Q: What does PBE give for a HfMoN2(11-20) slab (No. 187) (9.0 Å thick film) (remark: doubtful: it includes the strain energy of another functional's geometry)?
A: The γ_surf is 1.3 J m⁻².

Task: estimate the PBEsol result for the (100) surface of TiSi (Cmmm) (7.3 Å film).
Answer: γ_surf 1.7 J m⁻²

Q: What does MACE-MPA-0+D3(BJ) (machine-learned potential) give for a rutile TiO2(110) slab (9.6 Å thick film)?
A: The γ_surf is 1.0 J m⁻².
Experimentally, TiO2 (rutile, P42/mnm) has a mean surface energy of 2.2 J/m² (calorimetry).

Task: estimate the SevenNet-l3i5 (machine-learned potential) result for a Rh2Sn(010) slab (No. 62) (6.3 Å thick film).
Answer: γ_surf 1.4 J m⁻²

Q: What does PET-MAD-S 1.6 (machine-learned potential) give for the (100) surface of InAl2PAs2 (I-4m2) (8.1 Å film)?
A: The γ_surf is 0.8 J m⁻².

Task: estimate the PBEsol+D3 result for an AlB2N3(100) slab (No. 119) (6.8 Å thick film) (remark: doubtful: it includes the strain energy of another functional's geometry).
Answer: γ_surf 2.9 J m⁻²

Task: estimate the PET-MAD-S 1.6 (machine-learned potential) result for an ordered W0.5Mo0.5N(11-20) slab (No. 156) (8.7 Å thick film).
Answer: γ_surf 1.3 J m⁻²

Task: estimate the SevenNet-l3i5 (machine-learned potential) result for a MgScAlO4(11-20) slab (No. 160) (8.1 Å thick film).
Answer: γ_surf 1.2 J m⁻²

Q: What does PET-MAD-S 1.6 (machine-learned potential) give for a MnP(001) slab (No. 62) (11.6 Å thick film)?
A: The γ_surf is 2.6 J m⁻².

Task: estimate the PET-OMat-S (machine-learned potential) result for a TaGa2Al(100) slab (No. 119) (3.8 Å thick film).
Answer: γ_surf 1.6 J m⁻²

Task: estimate the SevenNet-l3i5 (machine-learned potential) result for a Mn3Al(110) slab (No. 225) (4.0 Å thick film) (remark: not the ground state).
Answer: γ_surf 1.7 J m⁻²

Task: estimate the RPBE+D3 result for an InAlPAs(11-20) slab (No. 160) (4.1 Å thick film) (remark: doubtful: it includes the strain energy of another functional's geometry).
Answer: γ_surf 0.6 J m⁻²

Q: What does PBEsol give for an ordered AlP0.5As0.5(11-20) slab (No. 160) (13.8 Å thick film)?
A: The γ_surf is 0.9 J m⁻².

Task: estimate the PBE result for a TiTaGe2Si2(100) slab (No. 5) (8.5 Å thick film) (remark: doubtful: it includes the strain energy of another functional's geometry).
Answer: γ_surf 1.6 J m⁻²

Q: What does PBE give for a TlBiSeTe(11-20) slab (No. 160) (6.5 Å thick film)?
A: The γ_surf is 0.4 J m⁻².

Q: What does PET-OMat-S (machine-learned potential) give for a MoSi2-type FeAl2(110) slab (No. 139) (10.5 Å thick film)?
A: The γ_surf is 1.7 J m⁻².

Task: estimate the MS2 result for a B4N3P(010) slab (No. 8) (5.4 Å thick film) (remark: doubtful: it includes the strain energy of another functional's geometry).
Answer: γ_surf -0.8 J m⁻²

Task: estimate the PBEsol+D3 result for a (0001) slab of quartz (SiO2) (No. 154) (5.4 Å thick film) (remark: doubtful: it includes the strain energy of another functional's geometry).
Answer: γ_surf 2.4 J m⁻²
Experimentally, SiO2 (quartz, P3121) has a mean surface energy of 0.78 J/m² (powder).

Q: What does PET-OMat-S+D3(BJ) (machine-learned potential) give for a Cd3SSeTe(11-20) slab (No. 156) (4.3 Å thick film)?
A: The γ_surf is 0.4 J m⁻².

Task: estimate the PBE+D3(BJ) result for a LaAgO2(11-20) slab (No. 166) (7.6 Å thick film) (remark: doubtful: it includes the strain energy of another functional's geometry).
Answer: γ_surf 0.9 J m⁻²

Q: What does EAM (force field) give for a PdAu(001) slab (No. 10) (4.6 Å thick film)?
A: The γ_surf is 1.2 J m⁻².

Task: estimate the PBEsol result for a double perovskite LiLa2TaO6(010) slab (5.8 Å thick film).
Answer: γ_surf 1.1 J m⁻²

Task: estimate the PBEsol+U result for a cuprite Cu2O(111) slab (9.8 Å thick film) (remark: doubtful: it includes the strain energy of another functional's geometry).
Answer: γ_surf 1.0 J m⁻²

Q: What does PBEsol give for a TaO2(110) slab (No. 141) (4.3 Å thick film)?
A: The γ_surf is 2.3 J m⁻².

Q: What does PBE give for a TiGeSb(100) slab (No. 129) (3.7 Å thick film) (remark: doubtful: it includes the strain energy of another functional's geometry)?
A: The γ_surf is 1.1 J m⁻².

Q: What does r2SCAN give for an ordered CdS0.5Se0.5(10-10) slab (No. 186) (7.3 Å thick film)?
A: The γ_surf is 0.4 J m⁻².

Task: estimate the LDA result for the (010) surface of Ga (Cmce) (19.1 Å film) (remark: doubtful: it includes the strain energy of another functional's geometry).
Answer: γ_surf 1.2 J m⁻²
Experiment gives Ga (Cmce) a mean surface energy of 0.77 J/m² (293 K).

Task: estimate the PBEsol result for the (11-20) surface of α-LiAlO2 (R-3m) (7.1 Å film) (remark: doubtful: it includes the strain energy of another functional's geometry).
Answer: γ_surf 2.2 J m⁻²

Q: What does PBEsol give for a NbNiAl2(100) slab (No. 119) (5.7 Å thick film)?
A: The γ_surf is 2.1 J m⁻².

Task: estimate the r2SCAN result for the (001) surface of NbGe2 (I4/mmm) (8.5 Å film) (remark: doubtful: it includes the strain energy of another functional's geometry).
Answer: γ_surf 1.2 J m⁻²

Task: estimate the PBE result for the (001) surface of YSc2N3 (Cmcm) (11.7 Å film).
Answer: γ_surf 1.0 J m⁻²

Q: What does optB88-vdW give for the (110) surface of rock-salt AlAs (Fm-3m) (13.0 Å film) (remark: doubtful: it includes the strain energy of another functional's geometry)?
A: The γ_surf is 0.8 J m⁻².